| formula | space group | case | functional | remark | result | experiment |
|---|---|---|---|---|---|---|
| YbTe(001) surface | Fm$\bar{3}$m, #225 | film 6.2 angstroms in thickness | r²SCAN | - | z$_{max}$ − z$_{min}$ of the slab's atomic positions 3.464 Å | - |
| Co$_{2}$PtAl | Pmmm, #47 | - | EAM (force field) | - | modulus of rigidity (Hill average) 53.35 GPa; E$_{VRH}$ 144.8 GPa; VRH Poisson's ratio 0.357; longitudinal sound velocity v$_{l}$ (polycrystalline) 4.734 km s⁻¹; polycrystalline transverse sound velocity 2.231 km s⁻¹; Debye temperature from elastic wave velocities 316.6 K | - |
| NiAs-type ZrTe | P63/mmc | (11-20) surface, 5.6 Å film | SevenNet-l3i5 (machine-learned potential) | - | surface energy γ 0.8 J/m2 | - |
| ordered Al$_{0.4}$In$_{0.4}$Ga$_{0.2}$As | Pm, #6 | - | PET-MAD-S 1.6+D3(BJ) (machine-learned potential) | - | bulk modulus 64 GPa | - |
| ordered W$_{0.5}$Mo$_{0.5}$S$_{1.5}$Te$_{0.5}$ | P3m1, #156 | S-site As (site 2 of 3), substituted fraction x = 1/12 | rev-vdW-DF2 | - | lattice parameter a 3.277 Å; cell length c 12.58 Å; mean distance between the dopant and its 3 nearest neighbours 2.560 Å; relative change in mean atomic volume -0.174 % | - |
| ordered Hg$_{2}$Sn$_{0.5}$Ge$_{0.5}$Se$_{4}$ | C2, #5 | - | GGA-PBE | - | formation energy per atom -0.3 eV atom⁻¹ | - |
| half-Heusler ScAuSn(110) surface | F$\bar{4}$3m, #216 | film 11.3 angstroms in thickness | PET-MAD-S 1.6 (machine-learned potential) | - | surface energy γ 1.4 J/m2 | - |
| Mg8S6TeSe | Pm | - | MACE-MPA-0 (machine-learned potential) | - | formation energy per atom -1.3 eV atom⁻¹ | - |
| Mo$_{3}$S$_{4}$SeTe | Cm, #8 | neutral Te self-interstitial, 27 atoms per supercell, pure elements as reference | optB88-vdW | doubtful: it includes the strain energy of another functional's geometry | defect formation energy 5.6 eV | - |
| C15 KBi$_{2}$ | - | neutral Bi self-interstitial, 24-atom simulation cell, Bi-rich chemical potentials | GGA-PBEsol | doubtful: it includes the strain energy of another functional's geometry | defect formation energy 2.0 eV | - |
| InGa2ScO6 | Cm | - | GGA-PBEsol | - | lattice parameter a 12.92 Å; unit-cell parameter b 3.198 Å; cell length c 5.985 Å; theoretical density 5.433 g/cm3; ⟨d$_{NN}$⟩ 1.896 Å; average distance between Sc and its 6 nearest neighbours 2.124 Å | - |
| ordered In$_{0.5}$Ga$_{0.5}$Sb | P3m1, #156 | - | PET-OMAD-S (machine-learned potential) | - | formation energy per atom -0.1 eV atom⁻¹ | - |
| LaCu2InO4 | C2/m | (010) surface, 7.3 Å film | r²SCAN | - | conduction band minimum below the vacuum level 2.5 eV | - |
| Mo$_{2}$Co$_{2}$Ni(110) surface | I4/mmm, #139 | film 3.7 angstroms in thickness | GGA-PBEsol | - | average DOS within approximately ±0.2 eV of the Fermi level 1.229 states/eV per atom; spin polarization near E$_{F}$ -53.54 %; highest spin moment of any atom 1.446 Bohr magnetons | - |
| bcc In(111) surface | - | film 5.5 angstroms in thickness | GGA-PBEsol | doubtful | density of states at the Fermi energy 0.553 states/eV per atom | - |
| ordered PdSbTe$_{0.5}$Se$_{0.5}$ | P2$_{1}$, #4 | - | PET-MAD-S 1.6 (machine-learned potential) | - | bulk modulus 76 GPa | - |
| Ge$_{3}$C(11$\bar{2}$0) surface | P3m1, #156 | film 7.2 angstroms in thickness | GGA-PBE | - | surface energy γ 0.4 J/m2 | - |
| NiAs-type ScTe | - | ε$_{biaxial}$ = +1%, strain plane (0001) | GGA-PBE | - | average DOS within approximately ±0.4 eV of the Fermi level 0.804 states/eV per atom | - |
| NbC(110) surface | F$\bar{4}$3m, #216 | film 6.8 angstroms in thickness | revPBE | - | work function Φ 3.8 eV | NbC (Fm-3m): work function = 4.02 eV (298 K) |
| HfPtSe$_{2}$Te$_{2}$ | Pm, #6 | 2D sheet, 1-layer slab | r²SCAN | - | average DOS within approximately ±0.2 eV of the Fermi level 0.193 states/eV per atom | - |
| BaTiO$_{3}$ | Amm2, #38 | Ti-site Sb, substituted fraction x = 1/6 | GGA-PBEsol | doubtful | substitutional energy 5.9 eV | - |
| NaBiSSe(11$\bar{2}$0) surface | R3m, #160 | film 6.2 angstroms in thickness | GGA-PBE | - | conduction band minimum below the vacuum level 3.9 eV | - |
| ordered Hf$_{0.5}$Ti$_{0.5}$Si$_{2}$(010) surface | Amm2, #38 | film 7.2 angstroms in thickness | vdW-DF-C09 | - | average DOS within approximately ±0.2 eV of the Fermi level 0.643 states/eV per atom | - |
| PbSiGe$_{2}$ | P$\bar{4}$m2, #115 | Si-site Bi, substituted fraction x = 1/8 | GGA-PBE | - | average DOS within approximately ±0.4 eV of the Fermi level 0.164 states/eV per atom | - |